Calculated properties

formula	space group	functional	net magnetization [Bohr magnetons per atom]
AlP (aluminium phosphide)	No. 61	DFT (r2SCAN)	0.00
LiMgPdH$_{6}$	No. 216	DFT (r2SCAN)	0.00